DFT results

crystal; space group; theory; result
tetragonal Hf₂MnInBi₂; P4/mmm; r2SCAN meta-GGA; volume 25 Å³ per atom
tetragonal Ba₂Bi(001) slab; I4/mmm; DFT (PBE); specific surface energy 0.3 J/m2